DFT results

PBE predicts that TaNbN2 in P-6m2 has a V/N of 10.7 Å^3/atom.
PBE+D3(BJ) gives In2GaAlO4 in P-3m1 a V/N of 12.5 Å^3/atom.
HSE06@PBE predicts that Pb2InTaO6 in P4/mmm has a calculated E_gap of 3.05 eV.
PET-OMat-S (machine-learned potential) gives Fe2Pt3Pd3 in P4mm a V/N of 14.8 Å^3/atom.
PBE predicts that HfSiC2 in P3m1 ((11-20) biaxial strain, ε = -0.5%) has a calculated min. direct gap of 0.958 eV.
PBE+D3 gives In2GaP3 in P3m1 an enthalpy of formation of -0.32 eV/atom.
PBE predicts that Sc3Y2Al3N8 in Cm ((010) biaxial strain, ε = -2.4%) has a hole effective mass (harmonic mean over directions) of 0.530 m_0, an energy relative to the unstrained structure of 14.15 meV/atom and an average in-plane stress (σ_xx + σ_yy)/2 (tensile > 0) of -8.551 GPa.
r²SCAN+D4 gives α-LiAlO2 a calculated E_gap of 7.59 eV.
In the lab, CdS (wurtzite, zincblende) shows a band gap of 2.42 eV (300 K, direct). HSE06@PBE predicts that CdS in P63mc has a calculated E_gap of 1.94 eV.
non-SCC DFTB (tight binding) predicts that SiO2 in I41/amd has a total energy with respect to the P213 structure of 304.5 meV/atom.
PBE predicts that B19 TiPd in Pmma has an enthalpy of formation of -0.54 eV/atom.
PBE gives CrAl3 in Pm-3m a magnetic moment of 0.65 μB/atom.
PBEsol predicts that Cs2PdI6 in I4/mmm (+1% biaxial strain parallel to (001), zero out-of-plane strain) has a frequency of the lowest Γ-point optical mode (negative values denote imaginary frequencies) of 13.55 1/cm.
RPBE+D3 gives InAg7O4 in C2/m a DOS near E_F (about ±0.4 eV) of 0.086 states/eV per atom.
In experiments on PtBi (P63/mmc), a = 4.315, c = 5.49 Å (NiAs type). PBEsol gives NiAs-type PtBi a density ρ of 14.83 g/cm^3, an average nearest-neighbor distance of 2.806 Å, a lattice constant a of 4.364 Å, a lattice parameter c of 5.487 Å and a mean Bi-site bond distance (CN = 6) of 2.869 Å.
GFN1-xTB (tight binding) gives zinc blende SiC (+1% biaxial strain parallel to (111), zero out-of-plane strain) an energy relative to the unstrained structure of 3.630 meV/atom and an average in-plane stress (σ_xx + σ_yy)/2 (tensile > 0) of 5.047 GPa.